Relaxed structures from a DFT study of Ga on P's site at the In core of the 30° Shockley partial in InP (F-43m)

They can include metastable forms and reference structures, such as a clean host or a free molecule. Learned potentials proposed many of the starting structures, and made any amorphous part.

The defect in the dipole's cell (GaIn288P287, charge +1, net moment 1 μB), relaxed in r2SCAN:
576
Lattice="22.3452 -20.4671 0.9988 21.172 20.4671 -0.9253 0 0 16.707" pbc="T T T"
P 13.004 9.795 -0.414
P 27.512 9.771 -0.252
In 15.428 10.645 -0.283
In 29.908 10.633 -0.333
P 15.457 13.214 -0.272
P 17.892 6.395 -0.231
P 25.141 6.371 -0.19
In 20.312 7.231 -0.193
In 27.546 7.217 -0.244
P 20.282 9.786 -0.214
In 22.696 10.629 -0.205
P 22.698 13.185 -0.169
In 17.888 14.047 -0.183
In 25.104 14.034 -0.2
In 25.214 3.817 -0.126
P 17.96 16.607 -0.082
P 25.131 16.589 -0.118
In 20.389 17.471 -0.065
In 15.859 0.445 0.035
In 22.937 0.414 0.03
P 13.523 -0.48 0.14
In 27.983 -2.991 0.235
P 32.833 -3.832 0.328
In 13.546 -3.035 0.294
In 11.174 -6.571 0.487
In 32.899 -6.396 0.461
P 11.226 -4.056 0.495
P 8.737 -7.293 0.623
In 35.225 -2.971 0.603
In 6.348 -3.009 0.738
P 6.401 -0.446 0.873
In 4.07 0.468 0.992
P 42.984 -0.439 1.107
In 40.599 0.437 1.184
P 4.416 3.003 1.245
Ga 35.7 -0.496 1.325
In 6.868 3.832 1.305
P 6.927 6.389 1.42
In 35.954 3.883 1.524
P 9.981 -0.641 1.632
P 35.972 6.431 1.561
In 9.365 7.206 1.615
P 11.896 2.923 1.717
P 33.578 2.997 1.728
In 31.15 7.273 1.714
P 31.133 9.818 1.738
In 11.797 10.681 1.656
In 14.304 3.83 1.843
P 14.245 6.389 1.759
P 28.763 6.383 1.84
In 16.667 7.239 1.846
P 16.651 9.801 1.812
In 26.31 10.624 1.842
In 28.814 3.827 1.905
P 21.523 6.379 1.902
In 23.934 7.223 1.897
P 23.903 9.779 1.881
In 19.074 10.638 1.873
P 19.09 13.197 1.907
P 26.305 13.18 1.874
In 21.507 14.045 1.928
P 19.182 2.98 1.953
P 26.423 2.964 1.969
In 21.594 3.824 1.972
P 21.567 16.603 2.019
In 23.98 17.467 1.996
P 31.249 -0.468 2.082
P 24.174 -0.444 2.116
In 12.248 0.411 2.143
In 19.344 0.43 2.135
In 26.572 0.411 2.085
In 21.956 -16.612 2.25
P 16.945 -0.425 2.185
P 19.548 -17.47 2.304
P 22.013 -14.056 2.338
In 24.429 -13.21 2.341
In 21.988 -6.392 2.339
P 21.92 -3.837 2.263
In 17.098 -2.979 2.299
In 24.332 -2.996 2.271
In 17.206 -13.191 2.398
P 24.441 -10.652 2.372
P 17.199 -10.639 2.428
In 19.608 -9.791 2.376
In 26.862 -9.814 2.416
P 26.842 -7.255 2.384
P 19.577 -7.237 2.358
In 14.749 -6.405 2.449
P 29.207 -3.856 2.359
P 14.705 -3.849 2.408
In 31.625 -2.986 2.406
In 29.262 -6.414 2.457
In 9.963 -3.106 2.477
In 33.531 0.52 2.465
P 31.73 -10.683 2.557
In 12.374 -9.823 2.57
P 12.355 -7.274 2.611
P 34.154 -7.202 2.583
In 7.533 -6.442 2.718
In 36.571 -6.308 2.764
P 7.561 -3.89 2.775
P 36.6 -3.69 2.792
In 7.833 0.428 2.802
In 39.08 -2.967 2.988
P 2.99 -0.441 3.101
P 39.338 -0.416 3.236
In 0.608 0.441 3.162
In 37.003 0.614 3.394
P 8.143 2.929 3.377
P 37.147 3.121 3.634
In 10.599 3.727 3.745
P 10.59 6.312 3.725
In 34.778 7.265 3.669
In 32.377 3.947 3.794
P 32.357 6.477 3.799
In 13.004 7.222 3.828
P 13.005 9.799 3.763
In 29.926 10.649 3.836
P 17.887 6.383 3.945
In 27.553 7.236 3.927
P 27.524 9.789 3.922
In 15.42 10.679 3.872
P 15.432 13.259 3.871
P 15.527 2.974 3.968
P 30.026 2.971 3.988
In 17.952 3.824 4.026
In 25.212 3.822 4.048
P 25.15 6.378 3.983
In 20.307 7.226 3.984
P 20.286 9.785 3.961
In 22.7 10.633 3.972
P 22.715 13.193 4.005
In 25.126 14.049 3.976
In 17.871 14.064 3.984
P 22.813 2.97 4.068
P 17.929 16.626 4.077
P 25.194 16.611 4.056
In 20.362 17.469 4.109
P 27.706 -0.463 4.225
P 20.579 -0.436 4.209
In 15.66 0.428 4.236
In 22.972 0.419 4.194
In 30.072 0.407 4.167
P 23.144 -17.469 4.338
In 25.565 -16.61 4.341
In 20.713 -2.988 4.346
In 18.392 -16.567 4.41
P 25.635 -14.053 4.434
In 20.82 -13.183 4.433
P 23.202 -7.238 4.436
In 18.373 -6.393 4.449
P 18.312 -3.84 4.38
P 25.55 -3.849 4.381
In 27.968 -3.008 4.424
P 13.222 -0.436 4.368
P 18.41 -14.019 4.481
In 28.06 -13.21 4.5
P 20.817 -10.63 4.465
P 28.091 -10.647 4.515
In 15.999 -9.799 4.528
In 23.232 -9.792 4.457
P 15.971 -7.249 4.52
In 25.62 -6.404 4.463
P 32.979 -3.73 4.541
In 13.474 -2.987 4.475
P 13.6 -10.661 4.625
In 30.519 -9.8 4.625
P 30.527 -7.225 4.564
In 11.113 -6.363 4.672
In 32.945 -6.32 4.651
P 11.058 -3.772 4.688
P 8.733 -7.265 4.797
In 6.438 -3.003 4.905
In 35.443 -2.941 4.959
P 6.749 -0.443 4.996
In 4.307 0.427 5.135
P 42.889 -0.439 5.282
In 40.508 0.449 5.361
P 4.456 2.982 5.412
P 35.819 -0.42 5.459
In 33.556 0.672 5.48
In 6.893 3.817 5.462
P 6.939 6.379 5.583
In 35.964 3.959 5.742
P 35.974 6.49 5.769
In 9.369 7.207 5.783
In 11.794 10.677 5.832
P 11.847 2.888 5.924
P 33.565 3.152 5.897
P 14.232 6.367 5.939
In 31.144 7.279 5.906
P 31.132 9.823 5.914
In 14.277 3.801 6.03
P 28.756 6.392 6.012
In 16.654 7.236 6.013
P 16.64 9.803 5.967
In 19.067 10.638 6.04
In 26.31 10.618 6.019
P 19.189 2.979 6.125
P 26.414 2.969 6.144
In 21.6 3.823 6.148
In 28.803 3.839 6.059
P 21.527 6.378 6.077
In 23.937 7.221 6.071
P 23.903 9.775 6.057
P 19.086 13.199 6.064
P 26.3 13.171 6.056
In 21.506 14.047 6.094
In 23.985 17.476 6.149
P 31.404 -0.41 6.242
P 21.572 16.606 6.176
P 16.967 -0.435 6.281
P 24.136 -0.446 6.313
In 19.36 0.429 6.269
In 26.519 0.417 6.298
In 21.948 -16.605 6.435
P 19.536 -17.465 6.49
P 22.01 -14.049 6.516
In 24.425 -13.195 6.52
P 24.447 -10.638 6.548
P 19.576 -7.23 6.545
In 21.988 -6.391 6.522
P 14.706 -3.858 6.534
P 21.916 -3.837 6.451
P 29.246 -3.823 6.533
In 17.096 -2.987 6.454
In 24.327 -2.996 6.455
In 17.216 -13.169 6.587
P 17.203 -10.621 6.618
In 19.613 -9.783 6.56
In 26.87 -9.799 6.595
P 26.86 -7.238 6.561
In 14.754 -6.412 6.606
In 29.283 -6.389 6.635
In 31.673 -2.951 6.584
In 12.108 0.403 6.564
P 31.73 -10.685 6.731
In 12.374 -9.828 6.707
P 12.357 -7.28 6.7
P 34.158 -7.213 6.766
In 7.529 -6.458 6.907
In 9.928 -3.106 6.917
In 36.588 -6.377 6.981
P 7.53 -3.911 6.996
P 36.636 -3.81 7.071
In 39.085 -2.981 7.182
P 3.012 -0.428 7.183
In 7.693 0.445 7.227
In 0.618 0.439 7.271
P 39.3 -0.426 7.437
In 36.916 0.477 7.62
P 8.098 2.964 7.578
P 9.94 -0.633 7.741
P 37.109 3.025 7.794
In 10.567 3.745 7.94
P 10.579 6.324 7.904
In 34.757 7.307 7.872
P 13.005 9.794 7.938
In 32.346 3.921 8.01
P 32.353 6.466 7.983
In 12.998 7.22 8.005
In 29.912 10.631 8.016
P 15.557 2.978 8.14
P 17.893 6.397 8.112
In 27.548 7.219 8.112
P 20.281 9.788 8.132
P 27.514 9.773 8.102
In 15.431 10.642 8.056
In 22.697 10.628 8.146
P 15.461 13.208 8.066
P 29.99 3.003 8.157
In 17.968 3.844 8.194
In 25.214 3.82 8.233
P 25.143 6.374 8.164
In 20.313 7.232 8.157
P 22.697 13.185 8.178
In 17.889 14.047 8.16
In 25.105 14.032 8.151
P 17.965 16.607 8.248
P 25.131 16.587 8.232
In 30.144 0.46 8.291
P 22.809 2.97 8.25
In 20.392 17.472 8.282
P 20.529 -0.428 8.397
P 27.765 -0.441 8.369
In 15.861 0.445 8.388
In 22.931 0.417 8.388
P 23.153 -17.473 8.505
In 25.575 -16.613 8.499
In 20.692 -2.98 8.524
P 13.526 -0.481 8.493
In 18.345 -16.602 8.591
P 25.638 -14.056 8.6
In 20.808 -13.197 8.612
P 20.819 -10.641 8.642
In 23.233 -9.796 8.636
P 23.21 -7.239 8.612
In 18.358 -6.384 8.63
In 25.627 -6.398 8.637
P 18.287 -3.829 8.56
P 25.567 -3.841 8.554
In 13.547 -3.036 8.647
In 27.984 -2.988 8.594
P 18.398 -14.047 8.661
In 28.067 -13.223 8.667
P 28.092 -10.657 8.69
In 15.984 -9.785 8.712
P 15.951 -7.231 8.703
P 30.525 -7.231 8.742
P 32.972 -3.748 8.725
P 13.571 -10.612 8.814
In 30.517 -9.806 8.801
In 11.177 -6.573 8.841
In 32.945 -6.332 8.831
P 11.227 -4.057 8.848
P 8.739 -7.294 8.975
In 6.349 -3.013 9.089
In 35.415 -2.926 9.166
P 6.405 -0.449 9.22
In 4.076 0.468 9.337
P 42.962 -0.436 9.44
In 40.569 0.432 9.502
P 35.624 -0.398 9.639
P 4.418 3.002 9.598
In 6.869 3.831 9.658
P 6.926 6.388 9.773
In 35.931 3.898 9.905
P 35.972 6.444 9.93
P 9.981 -0.643 9.984
In 9.363 7.203 9.968
In 11.794 10.668 10.009
P 11.896 2.919 10.069
P 33.529 3.121 10.076
P 14.246 6.383 10.11
In 31.143 7.288 10.083
P 31.131 9.831 10.096
In 14.304 3.826 10.195
P 28.761 6.386 10.197
In 16.669 7.23 10.193
P 16.653 9.787 10.152
P 23.902 9.78 10.234
In 19.073 10.633 10.22
In 26.311 10.624 10.197
P 19.091 13.191 10.249
P 26.304 13.18 10.227
P 19.182 2.983 10.306
P 26.424 2.968 10.326
In 21.595 3.826 10.328
In 28.818 3.829 10.274
P 21.523 6.381 10.255
In 23.935 7.224 10.253
In 21.507 14.043 10.277
In 23.981 17.465 10.346
P 31.273 -0.453 10.38
P 21.568 16.601 10.366
P 16.946 -0.423 10.54
P 24.167 -0.442 10.474
In 12.248 0.409 10.496
In 19.345 0.433 10.492
In 26.564 0.415 10.452
In 21.948 -16.615 10.603
P 21.916 -3.837 10.615
In 24.327 -2.994 10.622
P 19.539 -17.479 10.655
P 22.01 -14.058 10.69
In 24.426 -13.21 10.695
P 24.444 -10.651 10.725
In 19.609 -9.79 10.731
P 26.85 -7.25 10.736
P 19.577 -7.235 10.712
In 21.988 -6.391 10.692
P 29.224 -3.843 10.709
In 17.098 -2.976 10.654
In 31.643 -2.962 10.749
In 33.523 0.653 10.709
In 17.204 -13.185 10.76
P 17.2 -10.634 10.785
In 26.864 -9.81 10.769
In 14.749 -6.401 10.805
In 29.271 -6.402 10.809
P 14.706 -3.845 10.764
In 9.963 -3.107 10.83
P 31.727 -10.688 10.911
In 12.373 -9.815 10.937
P 34.161 -7.223 10.943
P 12.354 -7.267 10.97
In 7.534 -6.446 11.072
P 7.56 -3.893 11.128
In 36.596 -6.403 11.15
P 36.664 -3.841 11.223
In 7.831 0.425 11.155
In 39.112 -3.011 11.347
P 2.995 -0.444 11.442
In 0.615 0.437 11.49
P 39.381 -0.462 11.573
In 36.995 0.374 11.711
P 8.14 2.924 11.729
P 37.112 2.954 11.942
In 34.779 7.263 12.041
In 10.597 3.72 12.097
P 10.586 6.304 12.077
P 13.005 9.779 12.114
In 32.381 3.98 12.194
P 32.35 6.506 12.169
In 13.002 7.207 12.181
In 15.432 10.623 12.233
In 29.926 10.648 12.2
P 15.46 13.182 12.24
P 15.526 2.974 12.322
P 30.038 2.964 12.344
P 17.885 6.382 12.299
P 25.151 6.378 12.34
In 20.305 7.227 12.338
In 27.555 7.235 12.288
P 20.282 9.785 12.315
P 27.523 9.789 12.279
In 22.698 10.634 12.325
In 17.883 14.032 12.342
In 25.123 14.049 12.33
P 22.815 2.972 12.424
In 17.952 3.824 12.38
In 25.218 3.822 12.408
P 22.712 13.194 12.358
P 17.948 16.589 12.439
P 25.19 16.611 12.41
In 30.123 0.388 12.507
In 20.37 17.459 12.464
P 27.734 -0.455 12.57
P 20.581 -0.434 12.566
In 15.659 0.429 12.591
In 22.975 0.421 12.556
P 23.141 -17.473 12.686
In 25.561 -16.612 12.692
P 25.543 -3.851 12.727
P 18.313 -3.839 12.734
In 20.713 -2.986 12.701
P 13.221 -0.435 12.723
In 18.329 -16.623 12.753
P 18.392 -14.063 12.832
P 25.632 -14.056 12.787
In 20.801 -13.207 12.784
P 20.809 -10.648 12.817
In 23.224 -9.802 12.809
P 23.198 -7.245 12.787
In 18.374 -6.393 12.804
In 25.616 -6.407 12.811
In 13.473 -2.986 12.83
In 27.956 -3.002 12.762
In 28.057 -13.213 12.853
P 28.089 -10.65 12.868
In 16 -9.798 12.885
P 15.972 -7.247 12.875
P 30.527 -7.229 12.914
P 32.985 -3.735 12.884
P 13.603 -10.661 12.987
In 30.516 -9.804 12.978
In 11.11 -6.359 13.03
In 32.945 -6.322 13
P 11.056 -3.769 13.043
P 8.732 -7.265 13.155
In 6.436 -3.004 13.258
In 35.463 -2.973 13.316
P 6.745 -0.445 13.349
In 4.301 0.424 13.486
In 33.617 0.634 13.53
P 42.933 -0.451 13.619
In 40.563 0.438 13.667
P 4.451 2.978 13.763
In 6.889 3.811 13.814
P 35.867 -0.482 13.856
P 6.934 6.372 13.935
In 35.972 3.868 14.059
P 35.986 6.421 14.112
In 9.365 7.196 14.135
P 33.58 3.085 14.245
In 11.79 10.657 14.179
P 11.844 2.886 14.278
P 14.23 6.363 14.295
In 31.147 7.275 14.283
P 16.644 9.787 14.342
P 31.131 9.82 14.279
In 14.274 3.798 14.385
In 28.819 3.828 14.411
P 21.524 6.379 14.431
P 28.759 6.385 14.371
In 16.656 7.224 14.376
In 23.935 7.221 14.425
P 23.9 9.777 14.411
In 19.068 10.63 14.401
In 26.307 10.619 14.374
P 19.09 13.19 14.433
P 26.297 13.172 14.411
P 19.188 2.98 14.481
P 26.425 2.965 14.501
In 21.599 3.824 14.502
In 21.507 14.044 14.453
P 21.572 16.604 14.538
In 23.985 17.477 14.507
P 16.966 -0.435 14.636
P 31.483 -0.394 14.575
In 19.36 0.429 14.625
P 24.157 -0.445 14.668
In 26.55 0.412 14.651
P 19.527 -17.477 14.828
In 21.936 -16.612 14.78
P 21.917 -3.839 14.803
In 17.097 -2.987 14.809
In 24.328 -2.997 14.806
P 22.004 -14.056 14.867
In 17.21 -13.191 14.934
In 24.418 -13.202 14.872
P 24.44 -10.645 14.9
In 19.609 -9.792 14.912
In 26.862 -9.806 14.947
P 19.576 -7.237 14.897
P 26.849 -7.246 14.91
In 21.987 -6.394 14.874
P 14.706 -3.858 14.889
P 29.216 -3.833 14.868
In 31.626 -2.936 14.886
In 12.105 0.403 14.918
P 17.201 -10.638 14.969
In 14.754 -6.412 14.961
In 29.27 -6.397 14.977
P 31.723 -10.697 15.083
In 12.372 -9.828 15.063
P 12.357 -7.28 15.055
P 34.15 -7.237 15.112
In 7.526 -6.456 15.262
In 36.591 -6.441 15.321
In 9.925 -3.104 15.271
P 7.527 -3.909 15.351
P 36.651 -3.893 15.397
In 39.094 -3.022 15.538
P 3.014 -0.429 15.542
In 0.62 0.436 15.628
In 7.687 0.444 15.582
P 39.472 -0.481 15.769
P 8.096 2.963 15.932
In 37.119 0.363 15.956
P 9.936 -0.632 16.096
P 37.125 2.953 16.136
In 34.764 7.278 16.199
In 10.565 3.744 16.294
P 10.578 6.323 16.258
P 32.368 6.415 16.343
In 32.39 3.855 16.354
In 12.997 7.22 16.36
P 15.556 2.979 16.495
P 30.011 2.994 16.515
In 30.206 0.453 16.615
P 22.81 2.967 16.602
In 17.967 3.843 16.551
P 20.533 -0.431 16.749
P 27.81 -0.441 16.725
P 23.146 -17.476 16.853
In 18.341 -16.62 16.94
In 25.569 -16.62 16.851
P 18.289 -3.832 16.913
P 25.565 -3.842 16.907
In 20.695 -2.983 16.877
P 18.398 -14.062 17.01
P 25.631 -14.064 16.952
In 20.807 -13.205 16.966
In 28.059 -13.236 17.019
P 28.076 -10.674 17.042
P 20.816 -10.647 16.995
In 23.229 -9.799 16.989
P 23.207 -7.242 16.965
In 18.358 -6.388 16.982
In 25.625 -6.4 16.989
In 15.983 -9.794 17.06
P 30.484 -7.268 17.089
P 15.951 -7.239 17.055
P 13.574 -10.635 17.158
In 30.5 -9.835 17.152
